{"compound": "Ru(0001), with a quarter layer of O in hcp hollows (2×2)", "system": "surface Ru atom (bonded to 9 Ru, and to N of the adsorbate; 1.1 Å below the adsorbate-free surface's top heavy atom; one of 2 alike) beside intact adsorbed Mo(NMe2)4, coverage 0.99 per nm²", "method": "PBEsol ΔSCF on r2SCAN+rVV10 geometries", "remark": "its lab check passed, but had no case like this; partly dissociated, with a bond stretched by over 18%", "ruthenium 3d5/2 electron binding energy below the Fermi level after calibration against a single experimental peak [eV]": 279.73, "Ru 3d5/2 BE shift from the substrate signal [eV]": -0.27}